Simulation summary

NbSSe [P-6m2] (-1.5% biaxial strain in the (0001) plane) was studied in PBE+D3(BJ), where its strain perpendicular to the (0001) plane equals 0.636 %.
InAl7N8 [P4/mmm] was studied in HSE06@PBE, where its calculated direct gap E_g,dir equals 4.995 eV.